Calculated properties

Compound, Space group, Theory, Enthalpy of mixing ΔH_mix from the Fm-3m end members SrZrF6 and PbZrF6 [meV/atom]
SrPb2Zr3F18, Immm, r2SCAN, 0.135